DFT results

## In2SeS [P6_3mc, #186], ultrathin sheet, 1 layer
HSE06@PBE results
remark: doubtful
electron affinity χ: 4.3 eV

## InN [F-43m], (110) surface, 5.4 Å film
HSEsol results
electron affinity χ: 4.6 eV
measured: InN (P63mc): electron affinity = 5.8 eV